Calculated properties

Calculations on a neutral Sc vacancy in BRh₆Sc₂ (Fm3̄m) (simulation box of 36 atoms) with SCAN+rVV10 yield a density of states within about 0.4 eV of the Fermi level of 0.745 states/eV per atom.